compound, case, method, remark, energy with respect to the monoclinic-phase film [meV per formula unit]
antipolar orthorhombic (Pbca) ZrO2 with Al on 12.5% of the cation sites and compensating vacancies on 3.12% of the O sites, "clamped to the polar phase's (001) plane at 0% biaxial strain, in its own lowest orientation, one quasi-random Zr28Al4O62 cell", DFT-PBEsol, not checked against measurements, 69.0